| Crystal | Symmetry | Case | Method | Conduction-band effective mass [mₑ] |
|---|---|---|---|---|
| Mg$_2$GeSiN$_4$ | Pc | +3% shear strain between [100] and [010] | r2SCAN meta-GGA | 0.31 |